With DFT-r2SCAN, we obtain for the (110) Zr8O3N surface [C2/m] (top layer 2 O, then 2 Zr and, on the other side, top layer 2 Zr, then 2 Zr and ON) a surface energy averaged over both terminations of 1.89 J/m2 and a directionally averaged mean tensile surface stress f of 1.5 N/m.
Calculations on lithium in an interstitial position (Li_i) in xenotime-type scandium phosphate (in the growth that favours it most) with r2SCAN with HSE06 band edges (remark: further charges may be stable) yield an E_f(q = +1, EF = E_VBM) of -2.71 eV and an E_f(q = 0, EF = E_VBM) of 2.73 eV.